HSE06 gives an adatom of W on free-standing monolayer h-BN (remark: the conduction band edge is a weakly bound state; such values missed their lab check) a transition level below conduction band (+1/0) of 3.98 eV and a transition level below conduction band (0/-1) of 0.60 eV. r2SCAN+rVV10 gives isolated aluminum atom on a free-standing hexagonal BN monolayer with a divacancy (remark: this method missed its lab check) a binding energy (at its deepest site, against the free atom, positive if bound) of 8.29 eV, an energy relative to bulk Al (at its deepest site) of -4.56 eV and an energy relative to an adatom on the pristine sheet (at its deepest site) of -7.99 eV.